Simulation summary

Ti3Cr2C2N3 (I4mm) (at 12 GPa) was studied in DFT (LDA), where its mean density of states in a window of roughly ±0.2 eV centred on E<sub>F</sub> equals 0.515 states/eV per atom, its electron spin polarization in an energy window around E<sub>F</sub> equals 9.11 % and its maximum spin magnetic moment on a single atom equals 2.010 Bohr magnetons. Within DFT-PBEsol, ZrPd2Cu (I4/mmm) is found to have a mean density of states in a window of roughly ±0.2 eV centred on E<sub>F</sub> of 0.387 states/eV per atom and an average Fermi velocity of 5.202 10⁵ m/s. Within DFT (r2SCAN), Al<sub>2</sub>AsBP<sub>2</sub> (P3m1, #156) is found to have a ΔH<sub>f</sub> of -0.39 eV per atom. C<sub>3</sub>H<sub>20</sub>N<sub>4</sub>Se<sub>10</sub> (Fmm2, #42) (at the lattice parameters of C<sub>3</sub>H<sub>20</sub>N<sub>4</sub>S<sub>10</sub>) was studied in DFT (LDA) (remark: doubtful), where its orientationally averaged effective hole mass (harmonic average) equals 2.891 m0.